DFT results

rev-vdW-DF2 run on Si2Cl6 on IrSi(011) (axes b < a < c), Si termination, precovered with 5.1 F per nm², in-plane cell area 1.57 nm² finished: longest Cl-Si bond length in the adsorbate = 2.08 angstrom, adsorbate Si–Si bond length = 2.37 angstrom